Relaxed structures from a DFT study of one impact of a neutral 25 eV Ar atom on bare amorphous Al2O3; incident along the normal, aimed at a point 0.1 Å from the highest atom, on a line that passes 0.10 Å from O at the top and 1.49 Å from Al 0.5 Å below the top

They can include metastable forms, forms that only their symmetry keeps from distorting, and reference structures, such as a clean host or a free molecule. Many lattices were held, and may come from another functional. Learned potentials proposed many of the starting structures, and made any amorphous part.

A slab after an impact (72 Al, 12 H and 114 O atoms), relaxed in r2SCAN with the first 60 atoms held:
198
Lattice="10.2898 10.699 0 -10.437 10.699 0 0 0 24.1" pbc="T T F"
H 0.559 4.656 2
H 0.485 15.355 2
H -0.83 11.412 2.199
H 9.533 11.412 2.199
H -4.731 10.403 2.731
H 5.632 10.403 2.731
O 0.467 5.129 2.829
O -0.616 10.666 2.761
O 9.748 10.666 2.761
O 0.393 15.828 2.829
H -1.147 6.821 3.071
H -1.221 17.52 3.071
O -5.282 10.394 3.52
O 5.081 10.394 3.52
H -4.587 14.024 3.611
H 5.776 14.024 3.611
O -1.696 6.339 3.703
H -9.363 10.731 3.696
H 1 10.731 3.696
O -1.77 17.038 3.703
O -0.469 2.857 3.856
O -3.055 9.059 3.923
O 7.309 9.059 3.923
O -0.542 13.556 3.856
O -3.043 11.811 4.008
O 7.321 11.811 4.008
O -5.227 13.43 4.013
O 5.137 13.43 4.013
O 2.407 3.369 4.13
Al -0.915 4.684 4.081
Al 1.776 5.05 4.104
O 2.843 6.349 4.106
Al -1.723 10.293 4.097
Al 8.641 10.293 4.097
O 2.334 14.068 4.13
Al -0.988 15.383 4.081
Al 1.702 15.749 4.104
O 2.77 17.048 4.106
O -8.729 11.228 4.281
O 1.634 11.228 4.281
Al 1.059 2.227 4.485
Al 0.985 12.926 4.485
O -2.481 4.029 4.639
Al -4.743 11.76 4.626
Al 5.621 11.76 4.626
O -2.555 14.728 4.639
O -0.754 8.793 4.656
O -0.828 19.492 4.656
Al -1.891 2.212 4.85
Al -4.665 9.097 4.78
Al 5.698 9.097 4.78
Al -1.964 12.911 4.85
Al -2.292 7.673 4.858
Al -2.366 18.371 4.858
O -6.587 9.044 5.201
O 3.776 9.044 5.201
O 0.419 4.942 5.326
Al -6.573 13.875 5.336
Al 3.79 13.875 5.336
O 0.345 15.641 5.326
Al -7.433 10.637 5.444
O -1.033 11.413 5.408
O 9.288 11.396 5.425
Al 3.023 18.146 5.354
Al 3.139 7.368 5.47
Al 2.92 10.629 5.5
O -6.415 12.056 5.471
O 3.956 12.059 5.507
O -4.074 7.559 5.571
O 6.358 7.575 5.59
O -4.43 10.44 6.014
O 5.943 10.416 6.006
Al -3.475 4.188 6.132
O 0.793 2.312 6.23
Al -0.061 8.274 6.168
O 0.769 12.994 6.227
O -5.262 14.8 6.244
Al -3.509 14.836 6.177
O 5.054 14.907 6.204
Al -0.144 18.974 6.18
O -1.421 17.776 6.311
O 1.503 18.325 6.278
O -1.354 7.094 6.359
O 1.599 7.617 6.403
O -2.739 13.257 6.544
O 7.497 13.256 6.534
O 2.762 4.005 6.649
O 2.687 14.712 6.607
Al 0.181 0.58 6.745
O 4.135 6.569 6.66
Al 0.91 14.676 6.742
Al 0.97 4.004 6.785
O -6.43 6.826 6.793
Al 0.138 11.285 6.776
O -8.454 10.638 6.875
O 1.931 10.611 6.969
O -3.12 5.576 7.123
Al 5.857 6.816 7.201
Al -4.54 6.9 7.235
O -0.459 9.599 7.235
O -3.128 16.22 7.212
O -0.432 20.276 7.32
Al 4.055 4.845 7.66
Al 5.839 10.047 7.719
Al 3.958 15.442 7.686
Al -1.433 16.722 7.713
Al -1.43 6.047 7.796
Al -4.509 10.241 7.768
Al 2.314 17.83 7.811
O -0.296 15.277 7.911
O -0.222 4.62 7.999
Al 7.936 12.49 8.017
Al 1.784 7.186 8.144
Al -2.212 12.647 8.083
O -0.656 1.378 8.156
O 6.269 8.331 8.209
O -4.176 8.468 8.207
O -0.572 12.036 8.228
O 7.176 10.97 8.479
O -0.065 17.96 8.471
O 2.434 5.618 8.647
O -5.235 5.899 8.625
O 0.04 7.367 8.584
Al -7.891 10.448 8.578
O 4.373 10.463 8.648
O -3.291 11.311 8.588
O 2.41 16.241 8.582
O 5.196 5.89 8.681
Al 2.45 10.289 8.713
O -6.053 10.555 8.664
O 4.453 14.008 8.734
O -7.885 8.552 8.823
Al -0.458 9.053 8.915
O -5.769 14.011 8.868
O 2.613 8.444 9.041
O -8.216 12.299 9.019
Al -0.186 19.72 9.01
O -2.221 13.937 9.293
O 2.195 12.001 9.434
O 7.42 13.429 9.447
Al 0.525 1.435 9.48
O -1.892 5.788 9.497
O -9.549 10.412 9.539
O 0.774 10.104 9.553
O -1.766 16.611 9.642
Al -0.617 14.894 9.687
O -1.966 9.175 9.809
Al 0.334 11.826 9.828
Al -7.086 13.316 9.824
O -1.848 19.61 9.817
Al -0.548 4.615 9.894
Al 6.905 8.215 9.865
Al -3.551 8.442 9.901
Al 3.366 13.163 9.926
Al 5.772 13.882 9.939
Al 7.814 10.511 10.119
O -0.074 2.891 10.211
Al -0.243 17.485 10.177
Al -2.75 10.886 10.342
Al -4.656 13.506 10.31
Al 2.251 15.934 10.343
Al 2.306 5.382 10.417
Al 5.049 5.925 10.4
Al -5.344 6.041 10.367
Al 4.777 10.621 10.431
O 0.067 13.476 10.436
Al -5.807 10.611 10.513
Al -7.883 8.272 10.629
O 6.315 9.733 10.634
O 4.909 12.401 10.622
O 0.541 16.025 10.564
O -4.211 9.902 10.683
O 0.616 5.583 10.813
O -4.016 7.077 10.825
O -5.951 12.335 10.789
O 3.28 17.352 10.843
O 0.649 18.79 10.824
Al -1.7 2.593 10.887
O 2.812 3.848 10.855
O -4.36 4.646 10.903
O 6.566 6.829 10.865
Al 2.714 8.313 10.871
O -1.182 11.484 10.879
O 2.985 14.523 10.878
Al -2.935 15.926 10.875
O 3.521 6.618 10.974
O -3.388 12.51 11.049
O -4.524 15.152 10.978
Al -2.724 5.721 11.126
O -7.064 9.663 11.145
O 8.631 11.605 11.106
Al -1.718 13.206 11.058
O 3.563 9.752 11.228
O -1.77 4.203 11.44
Al -0.07 6.984 11.634
O -1.798 14.891 11.634
O 1.219 8.051 11.681
O -1.678 6.814 12.06
